DFT results

formula; space group; method; net magnetic moment μ [μB per atom]
ordered Ge0.5Si0.5P; R3m, No. 160; DFT (r2SCAN); 0.0
ScAl2SbTe6; Pm; r2SCAN+D3; 0.0